With hybrid DFT (HSE06), we obtain for the $\mathrm{Hf_{Al}}$–$\mathrm{H_{i}}$ center in wurtzite aluminum nitride [P6$_{3}$mc] (charge -1, spin 1/2, about C1 symmetry, nucleus: Al with 4 N at 1.88 to 1.90 Å, 3.2 Å from the atom with the most spin) (remark: the sign means little, as η is near 1) a ²⁷Al quadrupolar coupling constant of 1.95 MHz and an EFG asymmetry parameter η of 0.98.